Calculated properties

compound & symmetry & system & theory & remark & result \\
\hline
stannite copper cadmium germanium sulfide & - & (100) surface plane, 13.6 Å thick film & SG4 & doubtful: it includes the strain energy of another functional's geometry & surface energy 0.8 J/m² \\
Zn$_{5}$MgS$_{3}$Te$_{3}$ & #156 & neutral zinc vacancy defect (Vac$_\text{Zn}$) (site 1 of 5), 36 atoms per supercell & DFT (PBEsol) & doubtful & net spin moment of the cell 0.251 μB; largest spin moment on one atom 0.045 μB \\